First-principles data

BaAg₂SiS₂Te₂ (#5), ε_biax = +2.4% in the (001) plane, all other strains zero / DFT-PBEsol / lowest zone-center optical phonon frequency (negative if imaginary) -35.18 1/cm
LiCuSc2Se4 (I-42m), +5.4% shear strain between [100] and [001] / r2SCAN+D3(BJ)-ATM / lowest zone-center optical phonon frequency (negative if imaginary) 57.56 1/cm / average electronic part of the relative permittivity 6.303 / polarization-averaged long-wavelength refractive index 2.511
Ba₄O₃ (#215) / DFT-PBEsol / lowest zone-center optical phonon frequency (negative if imaginary) 74.26 1/cm / lattice thermal conductivity (κ_xx + κ_yy + κ_zz)/3 at 300 K 6.216 W/m-K / average κ_L at 300 K (isotopically pure) 6.255 W/m-K
BeO₂ (#205) / hybrid DFT (HSE06) / lowest zone-center optical phonon frequency (negative if imaginary) 353.1 1/cm
Ga₂SbAs (#122) / DFT-PBEsol / lowest zone-center optical phonon frequency (negative if imaginary) 60.00 1/cm
In₄Al₂PAs₅ (#156) / DFT-PBEsol / lowest zone-center optical phonon frequency (negative if imaginary) 29.46 1/cm / lattice thermal conductivity (κ_xx + κ_yy + κ_zz)/3 at 300 K 13.95 W/m-K / phonon thermal conductivity perpendicular to the c-axis at 300 K 16.17 W/m-K / average κ_L at 300 K (isotopically pure) 13.97 W/m-K
V₄Cr (#166) / DFT (LDA) / lowest zone-center optical phonon frequency (negative if imaginary) 225.3 1/cm
MoCu₄Al (#65) / DFT-PBEsol / lowest zone-center optical phonon frequency (negative if imaginary) 145.4 1/cm / λ 0.455 / electron mean free path at 300 K 6.185 nm
Ni₂AuCu₃ (#123) / hybrid DFT (HSE06) / lowest zone-center optical phonon frequency (negative if imaginary) 92.54 1/cm
WHfVO₆ (#3) / DFT-PBEsol / lowest zone-center optical phonon frequency (negative if imaginary) 37.57 1/cm
SrZn₂F₆ (#12), -2.4% equibiaxial strain in (001) / DFT (r2SCAN) / lowest zone-center optical phonon frequency (negative if imaginary) 77.44 1/cm / average electronic part of the relative permittivity 2.167 / polarization-averaged long-wavelength refractive index 1.472
Sn₃Ge₈Si (#156), strained +4.5% in shear between [112̄0] and [0001] / DFT (r2SCAN) / lowest zone-center optical phonon frequency (negative if imaginary) 34.54 1/cm
TiSi₃C₄ (#156), pressure: 2.5 GPa / DFT (r2SCAN) / lowest zone-center optical phonon frequency (negative if imaginary) 117.5 1/cm / lattice thermal conductivity (κ_xx + κ_yy + κ_zz)/3 at 300 K 142.1 W/m-K / phonon thermal conductivity perpendicular to the c-axis at 300 K 184.5 W/m-K / phonon thermal conductivity along the c-axis at 300 K 57.36 W/m-K / average κ_L at 300 K (isotopically pure) 161.7 W/m-K
LaMnNbO₆ (#149) / DFT (r2SCAN) / lowest zone-center optical phonon frequency (negative if imaginary) 74.63 1/cm
Cu10SnGe (C2/m), at 3 GPa / DFT (r2SCAN) / lowest zone-center optical phonon frequency (negative if imaginary) 65.65 1/cm
AgAlSe2 (P-4m2) / DFT (r2SCAN) / lowest zone-center optical phonon frequency (negative if imaginary) 48.07 1/cm / phonon thermal conductivity along the c-axis at 300 K 0.989 W/m-K
SC16 GaAs (Pa-3), +3% uniaxial strain along [001] / BEEF-vdW / lowest zone-center optical phonon frequency (negative if imaginary) 62.95 1/cm
Mg₂Cd₃S₄Se (#44) / PET-MAD-S 1.6 (machine-learned potential) / lowest zone-center optical phonon frequency (negative if imaginary) 40.91 1/cm
Ge₃Si (#160) / DFT (r2SCAN) / lowest zone-center optical phonon frequency (negative if imaginary) 74.15 1/cm / lattice thermal conductivity (κ_xx + κ_yy + κ_zz)/3 at 300 K 53.45 W/m-K / phonon thermal conductivity perpendicular to the c-axis at 300 K 55.82 W/m-K / phonon thermal conductivity along the c-axis at 300 K 48.72 W/m-K / average κ_L at 300 K (isotopically pure) 63.07 W/m-K
CaAuSb (#186), uniaxial strain ∥ [11̄00]: +2.4% / DFT (r2SCAN) / lowest zone-center optical phonon frequency (negative if imaginary) 45.45 1/cm
CuNiO₂ (#12), ε_biax = +1% in the (001) plane, all other strains zero / DFT-PBEsol / lowest zone-center optical phonon frequency (negative if imaginary) 128.9 1/cm
Cs₂KAc₃Te₆ (#12) / DFT-PBEsol / lowest zone-center optical phonon frequency (negative if imaginary) 41.10 1/cm / average electronic part of the relative permittivity 5.868 / polarization-averaged long-wavelength refractive index 2.422
WMoC₂ (#25) / hybrid DFT (HSE06) / lowest zone-center optical phonon frequency (negative if imaginary) 204.2 1/cm
CsKPdC₂ (#156) / DFT-PBEsol / lowest zone-center optical phonon frequency (negative if imaginary) 34.86 1/cm